First-principles data

A neutral Pb atom on Si's site in H/Si(001)-(2×1) surface subjected to −3.0% in-plane biaxial strain (2.22 nm² cell) was studied in r²SCAN+rVV10, where its Hirshfeld charge of the Pb atom (in the top atomic layer) equals 0.16 e, its Hirshfeld charge of the Pb atom (in the second atomic layer) equals 0.08 e, its Hirshfeld charge of the Pb atom (in the third atomic layer (between the dimer rows)) equals 0.09 e, its Hirshfeld charge of the Pb atom (in the third atomic layer (under a dimer row)) equals 0.09 e, its Hirshfeld charge of the Pb atom (in the fourth atomic layer (between the dimer rows)) equals 0.09 e and its Hirshfeld charge of the Pb atom (in the fourth atomic layer (under a dimer row)) equals 0.07 e.